DFT results

We ran DFT-PBEsol on Al on Hf's site in a stack of orthorhombic Hf0.5Zr0.5O2 between W(001) electrodes (3.1 Å from the electrode's outer plane at interface 1, in the orthorhombic Hf0.5Zr0.5O2, at a site bonded to 6 O, 7.5×10¹³ per cm²) (remark: one site in one model; not checked against measurements) and found that its E_form at the electrode's E_F, chemical potentials from fcc Al and hcp Hf is 2.11 eV. When a H interstitial defect in cuprite Cu2O (in the lowest form on its migration path) is calculated with DD-r2SCAN (remark: not checked against measurements), the relaxation volume ΔV_rel of the +1 charge state, Fermi energy at the valence band edge is 1.0 Å³ and the relaxation volume ΔV_rel of the +1 charge state, Fermi energy at the conduction band edge is 4.4 Å³. When thermal ALD of Ir on Ir(111) from Ir(EtCp)(cod), then O2, then H2 (doses: 10 Pa for 2 s then 100 Pa for 10 s then 100 Pa for 10 s, with 5 s purges, cod: 1,5-cyclooctadiene) is calculated with a mean-field microkinetic model on optB88-vdW//rev-vdW-DF2 (worse than guessing on published processes) (remark: this model missed its lab check; the model has no sink for the precursor's carbon, so any that stays limits growth; self-limited growth), the net growth per cycle (GPC) of Ir at 300 °C is 0.92 atoms/nm². We ran DFT-HSE06 on N on O's site in monoclinic HfO2 (space group P21/c) (on the O site with 3 Hf neighbours at a mean 2.08 Å, net spin 1 μB at charge 0 and 0 μB at charge -1, in a metastable form at charge -1) (remark: one charge is never the lowest (negative U)) and found that its acceptor ionization energy (0/-1) is 2.16 eV and its (0/-1) charge transition level below the CBM is 3.56 eV. When the removal of one surface atom as NH3(g) on 2.7 nm⁻² HCl adsorbed on β-Si3N4(0001) with 6.0 nm⁻² NH2 and 6.0 nm⁻² NH (1.50 nm² cell) is calculated with RPBE//r2SCAN+rVV10 (remark: not checked against measurements; an upper bound), the ΔE_removal at the most favorable site found, with any ligands drawn from the surface is 0.65 eV. We ran harmonic transition-state theory on r2SCAN+rVV10//rev-vdW-DF2 on ring opening of adsorbed cyclo[CCHCHCHCH] to CHCHCHCHC* on Co(0001) (remark: the same calculation in rev-vdW-DF2 missed its lab check on barriers) and found that its lg(k_fwd/s⁻¹) at 200 °C is 8.3, its lg(k_fwd/s⁻¹) at 300 °C is 9.0, its lg(k_fwd/s⁻¹) at 400 °C is 9.5 and its log10 of the reverse rate coefficient in s⁻¹ at 300 °C is 5.6. We ran r2SCAN on HSE06 geometries on Fe on the Ga site paired with a H interstitial defect in α-GaN (charge 0, spin 2, about Cs symmetry, nucleus: H with 1 N at 1.02 Å and 1 Fe at 1.87 Å, part of the defect, 1.87 Å from the atom with the most spin) and found that its ¹H isotropic hyperfine coupling constant is -0.21 MHz, its ¹H anisotropic hyperfine constant b (A∥ = a + 2b) is 9.16 MHz and its atomic spin population (Voronoi partitioning) is 0.008 electrons. When Mg on Cu's site in CuAl (space group C2/m) (the 2a Cu site, cell with β = 125°) is calculated with DFT-r2SCAN, the relaxation volume V_rel calculated with a supercell of 240 lattice sites is 11.6 Å³, the separation between the defect atom and its nearest Cu neighbour is 2.55 Å and the QTAIM charge of the Mg defect atom is 1.54 e. We ran DD-r2SCAN on Ir on the Si site in 3C-SiC (space group F-43m) (in its lowest form at each charge) (remark: not checked against measurements) and found that its Ω_rel at q = 0 is 6.0 Å³, its minimum dE_f/dε over defect orientations for biaxial tensile strain in the (001) plane, charge state 0 is -146 meV/%, its biaxial strain coefficient of the defect formation energy ((001) plane, tensile positive), highest value over all orientations, charge state 0 is -63 meV/%, its lowest slope of formation energy vs. tensile strain among defect orientations, uniaxial stress along [110], charge 0 is -78 meV/% and its dE_f/dε for uniaxial stress ∥ [110] (ε > 0 in tension, q = 0, max. over orientations) is -33 meV/%. We ran DFT-r2SCAN on a Zn atom (with a share of the trapped electrons; neighbours O at 1.95 and 2.03 Å; H at 1.78 Å; nearest metal Zn at 2.42 Å; 1.78 Å from the defect) at an O vacancy holding one H (charge -1; as H on metal; the missing O was bonded to 4 Zn; nearest metals Zn at 1.8 Å, Zn at 1.9 Å, Zn at 2.2 Å, Zn at 2.8 Å and Zn at 3.4 Å) in amorphous indium zinc oxide with an atomic In:Zn ratio of 1:5 (remark: not checked against measurements; a learned potential made the glass; it may ionize in a larger cell; metals trap two of the electrons, and in HSE06 such forms are almost never as stable as charge +1; without the cell's charged background, about 0.2 eV higher per unit of positive charge; with the core hole its sign may differ) and found that its Zn 1s binding energy shift in the initial-state approximation, relative to the Zn mean in the pristine film is 1.40 eV and its initial-state contribution to the Zn 1s binding energy shift, referenced to the same atom with no defect present is 1.12 eV. We ran LAK ΔSCF on r2SCAN geometries on an O atom (neighbours Ga at 1.83 Å (which has 5 O), Zn at 1.90 Å (4 O), Zn at 1.91 Å (4 O)) in InGaZnO4 in a low-density amorphous state at 5.53 g/cm³ (defect-free, quenched sample 7) (remark: not checked against measurements; a learned potential made the glass) and found that its oxygen 1s core-level binding energy minus its mean value in the film without defects is -0.27 eV. When Ge on N's site in wurtzite AlN (space group P63mc) (charge +2, spin 3/2, about C3v symmetry, nucleus: Al with 4 N at 1.85 to 1.94 Å and 1 Al at 2.61 Å, 4.63 Å from the atom with the most spin, mean of 3 alike) is calculated with DD-PBE0 on HSE06 geometries (remark: the isotropic part lacks core polarization), the ²⁷Al isotropic hyperfine coupling constant is 3.85 MHz and the axial hyperfine coupling constant b of ²⁷Al with A∥ = a + 2b is 0.77 MHz. When a gas-phase ligand-exchange intermediate (reactants RuOF4 + AlCl3, products RuOClF3 + AlCl2F) (singlet, with both the old and the new bonds) is calculated with PW6B95-D3(BJ)//ωB97X-D3(BJ) (remark: not checked against measurements), the enthalpy relative to the separated reactants at 298 K is -120.4 kJ/mol. We ran HSE06+rVV10 on r2SCAN+rVV10 geometries on one K atom on free-standing monolayer 1T-ZrS2 with two S vacancies, one in each face and as close as they can be (where it lands, in a periodic sheet of 46 atoms) (remark: the spin state depends on the k-mesh) and found that its E_HOMO vs. vacuum level on the side with the atom is -4.21 eV and its lowest unoccupied level relative to vacuum on the atom side is -3.91 eV. When one Si atom in Pd(111) (substitutional site, top surface layer) is calculated with BEEF-vdW on rescaled rev-vdW-DF2 geometries (remark: the same calculation in rev-vdW-DF2 missed its lab check on pure metals), the substitutional formation energy E_form (Si supplied by solid silicon, Pd removed to solid palladium) is -1.96 eV and the segregation energy ΔE_seg referenced to a like site 4.5 Å beneath the surface (negative values favour this site) is -0.19 eV. When SiH2OC(CH3)(CHC(CH3)(O))* → SiHOC(CH3)(CHC(CH3)(O))* + H* on Cu(111) is calculated with harmonic transition-state theory on rev-vdW-DF2 (remark: this method missed its lab check on barriers), the lg(k_fwd/s⁻¹) at 200 °C is 10.2, the lg(k_fwd/s⁻¹) at 300 °C is 10.7, the lg(k_fwd/s⁻¹) at 400 °C is 11.0 and the 300 °C reverse rate constant per site at unit coverages, log10(k/s⁻¹) is 11.4.